* freestanding Hf₀.₅Zr₀.₅O₂ membrane with (101) faces and 5 cation layers, derived from the tetragonal P42/nmc polymorph, indexed on a 3.6 × 3.6 × 5.2 Å cell, Hf and Zr in alternate planes, with 1 × (O replaced by 2 Cl) on each face per 45 Å² cell: r²SCAN+rVV10 (remark: not checked against measurements; the k-mesh can miss a band edge) χ (bulk CBM, two-surface average) 3.91 eV
* a free-standing (001) film of 6 cation layers cut from anatase (I41/amd) TiO2, at +2% biaxial strain, bare: one-shot HSE06 on r²SCAN+rVV10 orbitals and geometries (remark: not checked against measurements; one-shot gaps come out too wide in this compound; the k-mesh can miss a band edge) χ (bulk CBM, two-surface average) 3.90 eV
* a free-standing (010) film of 6 cation layers cut from polar orthorhombic (Pca21) HfO2, polar axis c, with 2 × (O added as a peroxide) on each face per 26 Å² cell: HSE06 on r²SCAN+rVV10 geometries (remark: not checked against measurements; the k-mesh can miss a band edge) bulk-referenced EA on the higher-vacuum-level side of the slab 4.29 eV, electron affinity E_vac − EC (bulk EC, lower of the two faces' vacuum levels) 2.85 eV
* a free-standing (01-12) film of 8 cation layers cut from α (corundum, R-3c) Al2O3, indexed on a 4.8 × 4.8 × 13.0 Å cell, with 1 HCl taken up on each face per 24 Å² cell: one-shot HSE06 on r²SCAN+rVV10 orbitals and geometries (remark: not checked against measurements; sensitive to the arrangement of H; the k-mesh can miss a band edge) χ (bulk CBM, two-surface average) 1.79 eV